Calculated properties

Q: What does transition-state theory on ωB97M-V//r2SCAN+rVV10 give for the reaction O-H* + Hf(MeCp)2Me(OMe) → O-Hf(MeCp)2(OMe)* + CH4 (Hf(MeCp)2Me(OMe) = methoxo(methyl)bis(methylcyclopentadienyl)hafnium) at a full inhibitor layer of butanethiol (bound by BuSH + OH* → C4H9S* + H2O; 3.3 per nm²), less one molecule per cell, on a-HfO2 (6.7 OH/nm²) (lateral cell area 1.19 nm², under 10 Pa of gas) (remark: not checked against measurements; one patch of a glass that a learned potential made; with estimated vibrations)?
A: The log10 of the net rate per site in s⁻¹, ignoring competing reactions (150 °C) is 0.3, the log10 of the net rate per site in s⁻¹, ignoring competing reactions (250 °C) is -0.8 and the log10 of the net rate per site in s⁻¹, ignoring competing reactions (350 °C) is -1.5.

Q: What does transition-state theory on HSE06-D3(BJ)//r2SCAN+rVV10 give for the reaction [C4H12NSi]* + Mo(cht)(CO)3 → [C4H12NSi]Mo(cht)(CO)2* + CO (Mo(cht)(CO)3 = tricarbonyl(cycloheptatriene)molybdenum) at a full inhibitor layer of bis(dimethylamino)dimethylsilane (bound by SiMe2(NMe2)2 + H* → SiC4H12N* + C2H7N; 2.1 per nm²) on a-SiO2 (4.1 OH/nm²) (lateral cell area 1.45 nm², under 10 Pa of gas) (remark: not checked against measurements; from a constrained structure, not a true saddle; one patch of a glass that a learned potential made; the reference layer relaxed to a lower form; the slab has a lower form; with estimated vibrations)?
A: The log10 of the net rate per site in s⁻¹, ignoring competing reactions (150 °C) is -10.5, the log10 of the net rate per site in s⁻¹, ignoring competing reactions (250 °C) is -8.8 and the log10 of the net rate per site in s⁻¹, ignoring competing reactions (350 °C) is -7.6.

Q: What does transition-state theory on optB88-vdW//r2SCAN+rVV10 give for the reaction RuCp2 → C10H9Ru* + H* (by C-H scission; RuCp2 = bis(cyclopentadienyl)ruthenium) at a full inhibitor layer of acetic acid (bound by AcOH → C2H3O2* + ½ H2; 7.6 per nm²), less one molecule per cell, on bare Ru(0001) (1.57 nm² cell, gas at 10 Pa) (remark: not checked against measurements; assumes that the H is carried off; with estimated vibrations)?
A: The log10 of the net rate per site in s⁻¹, ignoring competing reactions (150 °C) is -27.9, the log10 of the net rate per site in s⁻¹, ignoring competing reactions (250 °C) is -22.7 and the log10 of the net rate per site in s⁻¹, ignoring competing reactions (350 °C) is -19.1.

Q: What does transition-state theory on ωB97M-V//r2SCAN+rVV10 give for the reaction [CH3O3S]* + Ru(tmm)(CO)3 → [CH3O3S]Ru(tmm)(CO)2* + CO (Ru(tmm)(CO)3 = tricarbonyl(trimethylenemethane)ruthenium) at a full inhibitor layer of methanesulfonic acid (bound by MeSO3H + NH2* → CH3SO3* + NH3; 3.4 per nm²) on amorphous Si3N4 film surface with NH2 and NH site densities of 4.3 and 4.3 nm⁻², respectively (lateral cell area 1.16 nm², under 10 Pa of gas) (remark: not checked against measurements; an unconfirmed saddle; its edge-sharing tetrahedra may be unusually reactive; one patch of a glass that a learned potential made; the slab has a lower form; with estimated vibrations)?
A: The log10 of the net rate per site in s⁻¹, ignoring competing reactions (150 °C) is -14.1, the log10 of the net rate per site in s⁻¹, ignoring competing reactions (250 °C) is -11.4 and the log10 of the net rate per site in s⁻¹, ignoring competing reactions (350 °C) is -9.6.